DFT results

wurtzite AlN with Lu on 8.33% of the cation sites, (0001) film at -3% biaxial strain, one quasi-random Al44Lu4N48 cell, uniform polarization reversal through the layered hexagonal structure / HSE06 on r²SCAN+rVV10 geometries (remark: not checked against measurements) / switching barrier E$_{b}$ 657.7 meV per formula unit
yttrium-doped wurtzite GaN (33.3% of cation sites), biaxially strained (+3%) (0001) film, single Ga$_{32}$Y$_{16}$N$_{48}$ SQS, coherent polarization reversal through the layered hexagonal phase / r²SCAN+rVV10 (remark: not checked against measurements) / switching barrier E$_{b}$ 220.6 meV per formula unit / energy of the polarization-reversed state with respect to the starting state, for a fixed dopant arrangement -0.4 meV per formula unit
polar orthorhombic (space group No. 29) Hf$_{0.5}$Zr$_{0.5}$O$_{2}$ co-substituted with Al (12.5% of cation sites) and Ce (6.25% of cation sites) plus compensating O-site vacancies (3.12% of O sites), σ = 0, Hf$_{13}$Zr$_{13}$Al$_{4}$Ce$_{2}$O$_{62}$ SQS (one configuration), lowest path found for P reversal of 32 f.u., no constraint on the path / HSE06 on r²SCAN+rVV10 geometries (remark: not checked against measurements) / switching barrier E$_{b}$ 58.1 meV per formula unit
HfO$_{2}$ in the polar orthorhombic Pca2₁ phase with Sr on 6.25% of the cation sublattice, layered by filling adjacent cation planes ⊥ b in turn, and charge-compensating vacancies on 3.12% of O sites, Hf$_{30}$Sr$_{2}$O$_{62}$ cell at zero stress, coherent polarization reversal via the tetragonal structure / DFT-LDA (remark: not checked against measurements; the tetragonal structure is no minimum here, so the path may pass by others) / switching barrier E$_{b}$ 89.4 meV per formula unit / energy of the polarization-reversed state with respect to the starting state, for a fixed dopant arrangement 39.9 meV per formula unit / spontaneous polarisation along c, taken as half the switched charge 43.9 μC cm⁻²
vacancy-compensated Co-doped Pca2₁ Hf$_{0.5}$Zr$_{0.5}$O$_{2}$, Co on 3.12% of cation sites and vacancies on 1.56% of O sites, zero stress, one Zr$_{16}$Hf$_{15}$CoO$_{63}$ SQS supercell, coherent switching, oxygen moving across the cation planes, Pbcm pathway / DFT (PBEsol) (remark: not checked against measurements) / switching barrier E$_{b}$ 143.3 meV per formula unit / energy of the polarization-reversed state with respect to the starting state, for a fixed dopant arrangement 0.4 meV per formula unit / spontaneous polarisation along c, taken as half the switched charge 66.3 μC cm⁻²
indium-doped wurtzite AlN (16.7% of cation sites), (0001) thin film, 0% epitaxial strain, one Al$_{40}$In$_{8}$N$_{48}$ SQS supercell, lowest unconstrained path found for ferroelectric switching of 48 f.u. / r²SCAN+rVV10 (remark: not checked against measurements) / switching barrier E$_{b}$ 103.0 meV per formula unit
polar orthorhombic (Pca21) ZrO2 with In on 6.25% of the cation sites and Nb on 6.25% of the cation sites, stress-free, one quasi-random Zr28In2Nb2O64 cell, lowest unconstrained path found for polarization reversal in 32 formula units / DFT (r2SCAN) (remark: not checked against measurements; its saddle is one of uniform reversal) / switching barrier E$_{b}$ 33.8 meV per formula unit
beryllium-doped wurtzite ZnO (33.3% of cation sites), σ = 0, Zn$_{32}$Be$_{16}$O$_{48}$ SQS (one configuration), lowest path found for P reversal of 48 f.u., no constraint on the path / DFT (PBEsol) (remark: not checked against measurements) / switching barrier E$_{b}$ 51.7 meV per formula unit